Task: estimate the r²SCAN result for Ta2Nb3Au (P4/mmm).
Answer: states at the Fermi level 0.95 per eV per atom

Q: What does r²SCAN+rVV10 give for LiSrTeBr (R-3m)?
A: The electron mass (in the ab plane) is 0.43 m_e and the electron mass (along c) is 1.1 m_e.

Q: What does r²SCAN+rVV10 give for SrLa4Se5 (I4/mmm)?
A: The interband ε2 (3 eV) is 1.2 and the interband ε2 (5 eV) is 7.4.

Task: estimate the r²SCAN result for Sr2CuF7 (C2/c).
Answer: mean Bader basin volume (Sr) 16.6 Å³, mean Bader basin volume (Cu) 9.6 Å³ and mean Bader basin volume (F) 15.4 Å³